## Mg$_3$Ni$_3$MnO$_8$ in #166
HSE06 results
largest atomic moment: 2.65 μB
magnetisation: 0.24 T
lead of parallel spins over the best other order: -7 meV per magnetic atom

## BaRu$_2$O$_6$ in #162
r2SCAN results
largest atomic moment: 1.38 μB
magnetisation: 0.00 T
lead of parallel spins over the best other order: -254 meV per magnetic atom

## Sc2Ni6B in Fm-3m
r2SCAN results
remark: the magnetic order is undecided
largest atomic moment: 0.15 μB
magnetisation: 0.09 T
size of the spin polarisation at Fermi level: 50 %
lead of parallel spins over the best other order: 3 meV per magnetic atom

## Fe$_3$Ni$_2$ in #123
r2SCAN results
largest atomic moment: 2.94 μB
magnetisation: 2.01 T
size of the spin polarisation at Fermi level: 59 %
lead of parallel spins over the best other order: 24 meV per magnetic atom
measured: Fe0.6Ni0.4 (alloy, Fm-3m): ordered moment = 2.44 μB (polycrystal, for Fe, 298 K, disordered, neutron scattering); Fe0.6Ni0.4 (alloy, L1_0, P4/mmm): saturation magnetisation = 1.847 T (film)